α-cristobalite SiO2(101) surface with 4.9 single silanol groups per nm², Cu atom (in C5H12CuNO; bonded to O and N, and to 2 O of the surface) of the adsorbed product of the step O-H* + Cu(dmap)2 → O-Cu(dmap)* + Hdmap (dmap = 1-dimethylamino-2-propoxo), at a coverage of 0.61/nm² by HSE06 ΔSCF on r2SCAN+rVV10 geometries (remark: not checked against measurements; the product may have lower forms; about the mean of a spin-split line; less sure for a transition metal in a compound) -> core-level Cu 2p3/2 binding-energy shift (relative to Cu bonded to 2 O and 2 C in gaseous Cu(hfac)(vtms)) 0.64 eV
amorphous HfO2 with 6.7 OH per nm², gain peak (mostly the O-H stretch of OH bonded to two Hf) in the infrared difference spectrum (after less before, reacting groups only, field normal to the surface, 20 cm-1 line width) of the step O-H* + O-HfCl3* → (O)2HfCl2* + HCl (earlier: HfCl4 binds at O-H and loses Cl as HCl), 1.2 nm² cell by r2SCAN+rVV10 (remark: such values missed their lab check in r2SCAN+rVV10; one small patch, and a learned potential made the glass; the product may have lower forms) -> harmonic frequency ω 3780 cm⁻¹